r2SCAN+rVV10 run on a single Rh adatom at a close-packed step of Nb(110) (remark: this method missed its lab check on metal adatoms; the program warned about an electronic state; the slab's magnetism may be an artefact) finished: adsorption energy at the base of the step, with respect to an isolated atom (negative means binding) = -6.719 eV